Computed values

Calculations on the (Ca_Zr–V_O) defect complex in monoclinic zirconium oxide (charge +1, spin 1/2, on the O site with 3 Zr at a mean 2.09 Å, about C1 symmetry, nucleus: Ca with 6 O at 2.21 to 2.33 Å, part of the defect, 2.27 Å from the atom with the most spin) with r2SCAN on HSE06 geometries (remark: this charge is never the stable one) yield a CQ(⁴³Ca) of -6.01 MHz and a net unpaired spin inside the atomic Voronoi polyhedron of -0.001 electrons.

With r2SCAN on HSE06 geometries, we obtain for Ca on Al's site next to Ca on Al's site in wurtzite AlN (space group P63mc) (charge +1, spin 3/2, about C1 symmetry, nucleus: Ca with 5 N at 2.16 to 2.73 Å, part of the defect, 2.28 Å from the atom with the most spin) (remark: the ground state is unsure) a CQ(⁴³Ca) of 3.21 MHz and a net unpaired spin inside the atomic Voronoi polyhedron of 0.062 electrons.

Calculations on the (Ca_Hf–Ta_Hf) defect complex in monoclinic hafnium dioxide (charge -2, spin 1/2, about C1 symmetry, nucleus: Ca with 7 O at 2.21 to 2.42 Å, part of the defect, 3.28 Å from the atom with the most spin) with PBEsol on HSE06 geometries yield a CQ(⁴³Ca) of -1.49 MHz and a net unpaired spin inside the atomic Voronoi polyhedron of 0.001 electrons.

Calculations on Ca on Al's site next to interstitial H in α-Al2O3 (space group R-3c) (charge -1, spin 1/2, about C1 symmetry, nucleus: Ca with 6 O at 2.07 to 2.29 Å, part of the defect, 2.71 Å from the atom with the most spin) with DD-PBE0 on HSE06 geometries (remark: this charge is never the stable one) yield a CQ(⁴³Ca) of -4.06 MHz and a net unpaired spin inside the atomic Voronoi polyhedron of -0.002 electrons.

Calculations on the (Ca_Y–N_O) defect complex in cubic yttrium(III) oxide (space group Ia-3) (charge +1, spin 1/2, on the Y site with 6 O at a mean 2.28 Å, about C1 symmetry, nucleus: Ca with 5 O at 2.27 to 2.33 Å and 1 N at 2.36 Å, part of the defect, 2.36 Å from the atom with the most spin) with PBEsol on HSE06 geometries yield a CQ(⁴³Ca) of -2.29 MHz and a net unpaired spin inside the atomic Voronoi polyhedron of 0.016 electrons.

With DD-PBE0 on HSE06 geometries, we obtain for the (Ca_Ga–Zn_Ga) defect complex in wurtzite gallium(III) nitride (space group P63mc) (charge -1, spin 1/2, about Cs symmetry, nucleus: Ca with 4 N at 2.21 to 2.26 Å, part of the defect, 2.23 Å from the atom with the most spin) a CQ(⁴³Ca) of -2.49 MHz and a net unpaired spin inside the atomic Voronoi polyhedron of 0.041 electrons.